DFT results

We ran r2SCAN on HSE06 geometries on the germanium–hydrogen complex (Ge_Si–Hᵢ) in 4H-SiC (4H polytype, charge 0, spin 1/2, on the quasi-cubic site of Si, about Cs symmetry, nucleus: Si with 4 C at 1.87 to 1.89 Å, 3.97 Å from the atom with the most spin, mean of 2 alike) (remark: this charge is never the stable one; the isotropic part lacks core polarization) and found that its A_iso(²⁹Si) is -32.5 MHz and its anisotropic ²⁹Si hyperfine constant b (A∥ = a + 2b) is -3.19 MHz.
We ran HSE06 on r2SCAN+rVV10 geometries on vacancy-compensated antipolar Pbca-HfO₂ (3.12 cation% Al, 3.12 cation% Sc, 1.56% of O sites vacant) (stress-free, one quasi-random Hf30AlScO63 cell) (remark: not checked against measurements) and found that its offset of the highest occupied level from that of the polar Pca2_1 phase, aligned at the anions is -0.05 eV and its conduction band minimum relative to that of the polar Pca21 phase (aligned at the anions) is 0.05 eV.
When the etch step (*N)3SiF + HF(g) + NH3(g) → (*N)2SiF2 + *NH + NH3(g) (HF breaking the Si-N back bond, with NH3 as the proton's relay) on NH₂/NH-terminated a-Si₃N₄ (4.3 NH₂ nm⁻², 4.3 NH nm⁻²) (at the Si that starts bonded to F at 1.60, N at 1.73, N at 1.76 and N at 1.78 Å, whose 1.73 Å bond breaks, 1.16 nm² cell) is calculated with rev-vdW-DF2//r2SCAN+rVV10 (remark: not checked against measurements; its edge-sharing tetrahedra may be unusually reactive; one patch of a glass that a learned potential made; one site of one small amorphous model; other bonds change too; the surface is metastable, as it has a lower form), the ΔE_rxn with reactants and products at infinite separation is -0.25 eV and the energy change on forming the adsorbed products from the separated reactants is -0.68 eV.
When [001](110) slip in NiAl (Pm3̄m) is calculated with RPBE on r2SCAN geometries (remark: not checked against measurements), the unstable stacking fault energy γ_usf with in-plane relaxation also allowed is 653 mJ/m².
We ran PBEsol ΔSCF on r2SCAN+rVV10 geometries on a C atom (in C3H9Si; bonded to 3 H and Si; one of 3 alike) of the adsorbed product of the step O-H* + SiMe3(NMe2) → O-SiMe3* + HNMe2 on hydroxylated bixbyite Y2O3(111), with 3.1 bridging OH per nm² (coverage 0.52 per nm²) (remark: not checked against measurements; the product may have lower forms) and found that its C 1s core-level shift (CLS) from the C site with 3 H and one Si as nearest neighbors in an isolated DMATMS molecule is -0.95 eV.
We ran hybrid DFT (HSE06) on Si-doped monoclinic ZrO₂ (P21/c) with 6.25% of cation sites doped and uncompensated O vacancies on 3.12% of O sites (stress-free, one quasi-random Zr30Si2O62 cell) (remark: not checked against measurements) and found that its mean static relative permittivity at constant strain is 19.8, its one third of the trace of the optical dielectric tensor is 4.80, its lowest principal clamped static permittivity ε^S is 16.3, its intermediate principal static dielectric constant (strain-clamped) is 19.4 and its highest principal static relative permittivity at constant strain is 23.6.
When TiO₂ in the rutile structure with Al on 2 of the Ti sites and 1 O site left vacant in 8 formula units (lowest arrangement found, (110) film strained 50% of the way to the lattice of RuO2, space group Cm) is calculated with DD-PBE0 on r2SCAN+rVV10 geometries (remark: not checked against measurements), the theoretical band gap is 3.82 eV.
When the reaction Rh(CO)2* → Rh(CO)* + CO* on Rh(111) is calculated with harmonic transition-state theory on RPBE//rev-vdW-DF2, the 200 °C forward rate constant, log10(k/s⁻¹) is 11.8, the 300 °C forward rate constant, log10(k/s⁻¹) is 12.0, the 400 °C forward rate constant, log10(k/s⁻¹) is 12.2 and the log10 kb (s⁻¹ per site, unit coverages) at 300 °C is 11.4.